Calculated properties

We ran harmonic transition-state theory on optB88-vdW//rev-vdW-DF2 on the Langmuir–Hinshelwood step H₂O* + F* → HF* + OH* on the (0001) surface of Ru precovered with 11.8 F per nm² (A = 1.02 nm²) (remark: the same calculation in rev-vdW-DF2 missed its lab check on clean surfaces' barriers; an adsorbed state may be short-lived) and found that its log10 of the backward rate constant in s⁻¹ (300 °C, per site at unit coverages) is 8.4.
We ran harmonic transition-state theory on RPBE//rev-vdW-DF2 on the SiH₂I₂* → SiH₂I* + I* step on Si-terminated t-MoSi₂(112) at a C₆H₆ precoverage of 1.8 nm⁻² (A = 1.65 nm²) (remark: an adsorbed state may be short-lived) and found that its log10 of the backward rate constant in s⁻¹ (300 °C, per site at unit coverages) is 1.6.
We ran harmonic transition-state theory on RPBE//rev-vdW-DF2 on the step in which adsorbed Rh(CH₂CHCH₂)(CO)₂ and adsorbed O react to give adsorbed Rh(CH₂CHCH)(CO)₂ and adsorbed OH on Rh(111) (remark: a ligand is bound by another atom than usual) and found that its log10 of the backward rate constant in s⁻¹ (300 °C, per site at unit coverages) is 3.2.
When the reaction Al(iPr-amd)Cl2* → Al(iPr-amd)Cl* + Cl* on Al/Cu-terminated θ-CuAl2(101) (iPr-amd: N,N'-diisopropylacetamidinate) is calculated with harmonic transition-state theory on RPBE//rev-vdW-DF2, the log10 of the backward rate constant in s⁻¹ (300 °C, per site at unit coverages) is 8.0 and the log10 of the reaction probability per collision from the gas (300 °C) is -14.8.
When SiH₃SiH₂* → SiH₃* + SiH₂* on Si-terminated Mo₃Si(110) with 14.8 preadsorbed Si atoms/nm² (A = 1.35 nm²) is calculated with harmonic transition-state theory on RPBE//rev-vdW-DF2 (remark: the surface itself rearranges; an adsorbed state may be short-lived; the layer has a lower arrangement that the search missed), the log10 of the backward rate constant in s⁻¹ (300 °C, per site at unit coverages) is 0.2.